We ran r2SCAN on Moᵢ in sapphire (aluminum(III) oxide) (charge 0, atom: Al with 6 O at 1.83 to 2.17 Å and 1 Mo at 2.22 Å, 2.2 Å from the defect) and found that its ground-state q_Bader(Al) is 2.42 e and its change in Al Bader charge relative to the perfect crystal is -0.09 e.